First-principles data

At the r²SCAN level, an In atom (bonded to 6 O; 3.64 Å from the defect) at an O vacancy (charge +2; the missing O was bonded to 1 In and 2 Ga; nearest metals Ga at 2.1 Å, In at 2.2 Å, Ga at 2.4 Å, Zn at 3.0 Å and Ga at 3.0 Å) in amorphous InGaZnO4 (cooled at 270 K/ps) (remark: not checked against measurements; a learned potential made the glass; includes a lasting rearrangement of the glass; without the cell's charged background, about 0.2 eV higher per unit of positive charge; with the core hole its sign may differ) shows an In 1s XPS binding energy shift (initial-state approximation) referenced to the mean of all In sites in the defect-free film of 0.33 eV and a change in the atom's initial-state In 1s binding energy on introducing the defect of 0.19 eV.
At the r²SCAN level, an In atom (with a share of the trapped electrons; neighbours O at 2.17, 2.22, 2.26 and 2.49 Å; nearest metal Zn at 3.07 Å; 3.99 Å from the defect) at interstitial H (charge -1; as a hydroxyl; nearest metals Zn at 2.2 Å, In at 2.4 Å, Zn at 2.5 Å, In at 2.6 Å and Zn at 2.6 Å) in a-In-Zn-O (cation ratio In:Zn = 1:3) (remark: not checked against measurements; a learned potential made the glass; it may ionize in a larger cell; metals trap two of the electrons, and in HSE06 such forms are almost never as stable as charge +1; includes a lasting rearrangement of the glass; without the cell's charged background, about 0.2 eV higher per unit of positive charge; with the core hole its sign may differ) shows an In 1s XPS binding energy shift (initial-state approximation) referenced to the mean of all In sites in the defect-free film of 0.23 eV and a change in the atom's initial-state In 1s binding energy on introducing the defect of 0.15 eV.
At the r²SCAN level, an In atom (neighbours O at 2.09, 2.12, 2.14, 2.22, 2.33 and 2.34 Å; nearest metal In at 3.37 Å; 2.57 Å from the defect) at interstitial H (charge +1; as a hydroxyl; nearest metals In at 2.5 Å, In at 2.6 Å, In at 2.7 Å, In at 2.8 Å and In at 3.0 Å) in a-In2O3 (remark: not checked against measurements; a learned potential made the glass; without the cell's charged background, about 0.2 eV higher per unit of positive charge; with the core hole its sign may differ) shows an In 1s XPS binding energy shift (initial-state approximation) referenced to the mean of all In sites in the defect-free film of -0.04 eV and a change in the atom's initial-state In 1s binding energy on introducing the defect of 0.31 eV.
According to r²SCAN, an In atom (bonded to 5 O; 3.89 Å from the defect) at an O vacancy holding one H (charge +1; as H on metal; the missing O was bonded to 1 In and 3 Zn; nearest metals Zn at 1.9 Å, Zn at 2.0 Å, Zn at 2.2 Å, In at 2.4 Å and Zn at 3.0 Å) in a-In-Zn-O (cation ratio In:Zn = 1:1) (remark: not checked against measurements; a learned potential made the glass; without the cell's charged background, about 0.2 eV higher per unit of positive charge; with the core hole its sign may differ) has an In 1s XPS binding energy shift (initial-state approximation) referenced to the mean of all In sites in the defect-free film of -0.07 eV and a change in the atom's initial-state In 1s binding energy on introducing the defect of -0.10 eV.
At the r²SCAN level, an In atom (bonded to 5 O; 3.57 Å from the defect) at an O vacancy (charge 0; the missing O was bonded to 2 In and 1 Ga; nearest metals Ga at 1.4 Å, In at 1.8 Å, In at 2.3 Å, Zn at 2.7 Å and Zn at 3.4 Å) in a-In–Ga–Zn–O with cation ratio In:Ga:Zn = 4:2:3 (remark: not checked against measurements; a learned potential made the glass; with the core hole its sign may differ) shows an In 1s XPS binding energy shift (initial-state approximation) referenced to the mean of all In sites in the defect-free film of 0.04 eV and a change in the atom's initial-state In 1s binding energy on introducing the defect of -0.08 eV.
At the r²SCAN level, an In atom (bonded to 6 O; to 7 O without the defect; 2.49 Å from the defect) at interstitial H (charge +1; as a hydroxyl; nearest metals Ga at 2.4 Å, In at 2.5 Å, Ga at 2.5 Å, In at 2.5 Å and In at 2.6 Å) in a-In-Ga-O (cation ratio In:Ga = 3:1) (remark: not checked against measurements; a learned potential made the glass; the structure isn't a minimum in HSE06; without the cell's charged background, about 0.2 eV higher per unit of positive charge; with the core hole its sign may differ) shows an In 1s XPS binding energy shift (initial-state approximation) referenced to the mean of all In sites in the defect-free film of 0.05 eV and a change in the atom's initial-state In 1s binding energy on introducing the defect of 0.29 eV.
According to r²SCAN, an In atom (bonded to 4 O and 1 H; to 5 O without the defect; 1.79 Å from the defect) at an O vacancy holding two H (charge 0; as two H on metals; the missing O was bonded to 2 In and 2 Zn; nearest metals Zn at 1.9 Å, In at 2.2 Å, Zn at 2.5 Å, In at 2.5 Å and Zn at 3.0 Å) in amorphous In-Ga-Zn oxide (In:Ga:Zn = 3:1:1) (remark: not checked against measurements; a learned potential made the glass; with the core hole its sign may differ) has an In 1s XPS binding energy shift (initial-state approximation) referenced to the mean of all In sites in the defect-free film of 0.44 eV and a change in the atom's initial-state In 1s binding energy on introducing the defect of 0.47 eV.
According to r²SCAN, an In atom (bonded to 5 O; 3.61 Å from the defect) at interstitial H (charge +1; as a hydroxyl; nearest metals Zn at 2.7 Å, In at 2.7 Å, In at 2.9 Å, Zn at 3.0 Å and In at 3.2 Å) in amorphous In-Zn oxide (In:Zn = 2:1) (remark: not checked against measurements; a learned potential made the glass; without the cell's charged background, about 0.2 eV higher per unit of positive charge; with the core hole its sign may differ) has an In 1s XPS binding energy shift (initial-state approximation) referenced to the mean of all In sites in the defect-free film of -0.05 eV and a change in the atom's initial-state In 1s binding energy on introducing the defect of -0.08 eV.
According to r²SCAN, an In atom (bonded to 5 O; 2.82 Å from the defect) at an O vacancy holding two H (charge +2; as one H on metal and a hydroxyl; the missing O was bonded to 3 In and 1 Ga; nearest metals Ga at 1.8 Å, In at 2.3 Å, In at 2.3 Å, In at 2.3 Å and In at 3.5 Å) in a-In–Ga–Zn–O with cation ratio In:Ga:Zn = 5:1:3 (remark: not checked against measurements; a learned potential made the glass; without the cell's charged background, about 0.2 eV higher per unit of positive charge; with the core hole its sign may differ) has an In 1s XPS binding energy shift (initial-state approximation) referenced to the mean of all In sites in the defect-free film of 0.28 eV and a change in the atom's initial-state In 1s binding energy on introducing the defect of -0.05 eV.
At the r²SCAN level, an In atom (neighbours O at 2.05, 2.07, 2.19, 2.19 and 2.35 Å; nearest metal In at 3.21 Å; 2.08 Å from the defect) at an O vacancy (charge +2; the missing O was bonded to 1 In and 2 Ga; nearest metals In at 2.1 Å, Ga at 2.6 Å, Ga at 2.7 Å, Zn at 3.2 Å and In at 3.3 Å) in a-In–Ga–Zn–O with cation ratio In:Ga:Zn = 2:1:1 (remark: not checked against measurements; a learned potential made the glass; without the cell's charged background, about 0.2 eV higher per unit of positive charge; with the core hole its sign may differ) shows an In 1s XPS binding energy shift (initial-state approximation) referenced to the mean of all In sites in the defect-free film of 0.84 eV and a change in the atom's initial-state In 1s binding energy on introducing the defect of 0.78 eV.
According to r²SCAN, an In atom (bonded to 5 O; to 6 O without the defect; 2.10 Å from the defect) at an O vacancy (charge 0; the missing O was bonded to 3 In; nearest metals In at 1.8 Å, In at 1.8 Å, In at 2.1 Å, Ga at 3.6 Å and Zn at 3.7 Å) in amorphous In-Ga-Zn oxide (In:Ga:Zn = 3:1:2) (remark: not checked against measurements; a learned potential made the glass; with the core hole its sign may differ) has an In 1s XPS binding energy shift (initial-state approximation) referenced to the mean of all In sites in the defect-free film of 0.59 eV and a change in the atom's initial-state In 1s binding energy on introducing the defect of 0.54 eV.
At the r²SCAN level, an In atom (bonded to 7 O; to 6 O without the defect; 3.21 Å from the defect) at interstitial H (charge -1; as a hydroxyl; nearest metals In at 2.4 Å, In at 2.5 Å, In at 2.5 Å, In at 2.6 Å and In at 3.1 Å) in a-In–Ga–Zn–O with cation ratio In:Ga:Zn = 10:1:1 (remark: not checked against measurements; a learned potential made the glass; it may ionize in a larger cell; metals trap two of the electrons, and in HSE06 such forms are almost never as stable as charge +1; includes a lasting rearrangement of the glass; without the cell's charged background, about 0.2 eV higher per unit of positive charge; with the core hole its sign may differ) shows an In 1s XPS binding energy shift (initial-state approximation) referenced to the mean of all In sites in the defect-free film of 0.54 eV and a change in the atom's initial-state In 1s binding energy on introducing the defect of 0.07 eV.